bixbyite In₂O₃, As_O defect by DD-RSH-CAM (remark: a further charge may be stable; this method missed its lab check) => q_max (stable charge states) 5 e, minimum stable charge state 0.00 e
Si, N_Si-Ge_Si complex, charge 0, spin 1/2, about C3v symmetry, nucleus: Si with 4 Si at 2.35 to 2.36 Å, 7.8 Å from the atom with the most spin, mean of 3 alike by DD-PBE0 on HSE06 geometries (remark: sensitive to the k-mesh) => integrated spin magnetization in the atom's Voronoi volume 0.004 electrons